{"formula": "cubic PrB₆ (111) on top of tetragonal TbPO₄ (110)", "xc": "r2SCAN+rVV10", "shortest nearest-neighbour distance across the interface [angstrom]": 1.73, "interface dipole barrier [eV]": 0.35}
{"formula": "substitutional Sc on the Ga or In site at the In₀.₅Ga₀.₅P/GaAs(001) heterointerface", "case": "1.56×10¹⁴ per cm²", "xc": "HSE06 hybrid DFT", "interfacial segregation energy relative to bulk GaAs [eV]": -0.37, "interfacial segregation energy relative to bulk In₀.₅Ga₀.₅P [eV]": 0.13, "solute energy within In₀.₅Ga₀.₅P referenced to that within GaAs [eV]": -0.50, "change in band lineup (In₀.₅Ga₀.₅P minus GaAs) [eV]": 0.01}
{"formula": "P4/nmm Ta2Se(001) on Fm-3m SrS(100)", "xc": "r2SCAN+rVV10 with HSE06 band edges", "remark": "this method failed a lab check: a barrier's change between two metals on one substrate", "n-type SBH [eV]": 1.81, "p-type SBH [eV]": 1.61}
{"formula": "Cu (001)–Si-terminated Mo₃Si (110) interface", "xc": "r2SCAN+rVV10", "interfacial cleavage energy [J/m²]": 3.46, "interfacial work of adhesion (bounded above by 2γ of the metal) [J/m²]": 3.46, "contact angle [degrees]": 45, "interlayer distance at the interface [angstrom]": 1.64}